Ti2NbAs2 in P4/mbm; r2SCAN; interband contribution to ε$_{2}$ at 0.5 eV: 74; interband contribution to ε$_{2}$ at 0.75 eV: 52; interband contribution to ε$_{2}$ at 1 eV: 40; interband contribution to ε$_{2}$ at 1.25 eV: 28; interband contribution to ε$_{2}$ at 1.5 eV: 24; interband contribution to ε$_{2}$ at 2 eV: 19
Ca$_{2}$N$_{2}$Sb$_{3}$Y$_{4}$ in I4/mmm, no. 139; r²SCAN+rVV10; interband contribution to ε$_{2}$ at 0.5 eV: 7.6; interband contribution to ε$_{2}$ at 0.75 eV: 7.4; interband contribution to ε$_{2}$ at 1 eV: 4.2; interband contribution to ε$_{2}$ at 1.25 eV: 4.5; interband contribution to ε$_{2}$ at 1.5 eV: 4.7; interband contribution to ε$_{2}$ at 2 eV: 6.6
Y3MgAl2 in P-3m1; r2SCAN; interband contribution to ε$_{2}$ at 3 eV: 14; interband contribution to ε$_{2}$ at 5 eV: 4.1
dizirconium carbide (Zr$_{2}$C) in P$\bar{3}$m1, no. 164; r2SCAN; interband contribution to ε$_{2}$ at 0.5 eV: 22; interband contribution to ε$_{2}$ at 0.75 eV: 38; interband contribution to ε$_{2}$ at 1 eV: 47; interband contribution to ε$_{2}$ at 1.25 eV: 25; interband contribution to ε$_{2}$ at 1.5 eV: 16; interband contribution to ε$_{2}$ at 2 eV: 15
La2ZrRh4As3 in P-4m2; r2SCAN; interband contribution to ε$_{2}$ at 3 eV: 17; interband contribution to ε$_{2}$ at 5 eV: 9.5
BaCu$_{2}$P$_{4}$ in Fddd, no. 70; r2SCAN; interband contribution to ε$_{2}$ at 0.5 eV: 5.9; interband contribution to ε$_{2}$ at 0.75 eV: 7.7; interband contribution to ε$_{2}$ at 1 eV: 7.1; interband contribution to ε$_{2}$ at 1.25 eV: 6.9; interband contribution to ε$_{2}$ at 1.5 eV: 6.8; interband contribution to ε$_{2}$ at 2 eV: 10
YNiGaAl3 in Cmcm; r2SCAN; interband contribution to ε$_{2}$ at 0.5 eV: 50; interband contribution to ε$_{2}$ at 0.75 eV: 43; interband contribution to ε$_{2}$ at 1 eV: 35; interband contribution to ε$_{2}$ at 1.25 eV: 34; interband contribution to ε$_{2}$ at 1.5 eV: 30; interband contribution to ε$_{2}$ at 2 eV: 22
GeHoIr in Pnma, no. 62; r2SCAN; interband contribution to ε$_{2}$ at 3 eV: 14; interband contribution to ε$_{2}$ at 5 eV: 9.6
La2CdIn in Fm-3m; r2SCAN; interband contribution to ε$_{2}$ at 0.5 eV: 37; interband contribution to ε$_{2}$ at 0.75 eV: 49; interband contribution to ε$_{2}$ at 1 eV: 38; interband contribution to ε$_{2}$ at 1.25 eV: 30; interband contribution to ε$_{2}$ at 1.5 eV: 27; interband contribution to ε$_{2}$ at 2 eV: 21
ScIr5Al4 in P4/mmm; r2SCAN; interband contribution to ε$_{2}$ at 0.5 eV: 59; interband contribution to ε$_{2}$ at 0.75 eV: 36; interband contribution to ε$_{2}$ at 1 eV: 20; interband contribution to ε$_{2}$ at 1.25 eV: 15; interband contribution to ε$_{2}$ at 1.5 eV: 16; interband contribution to ε$_{2}$ at 2 eV: 11
Ag$_{2}$Au$_{9}$Zn in P4/mmm, no. 123; r2SCAN; interband contribution to ε$_{2}$ at 0.5 eV: 93; interband contribution to ε$_{2}$ at 0.75 eV: 26; interband contribution to ε$_{2}$ at 1 eV: 11; interband contribution to ε$_{2}$ at 1.25 eV: 6.4; interband contribution to ε$_{2}$ at 1.5 eV: 4.4; interband contribution to ε$_{2}$ at 2 eV: 2.4
Sc2Ta in C2/m; r2SCAN; interband contribution to ε$_{2}$ at 0.5 eV: 40; interband contribution to ε$_{2}$ at 0.75 eV: 37; interband contribution to ε$_{2}$ at 1 eV: 37; interband contribution to ε$_{2}$ at 1.25 eV: 31; interband contribution to ε$_{2}$ at 1.5 eV: 31; interband contribution to ε$_{2}$ at 2 eV: 28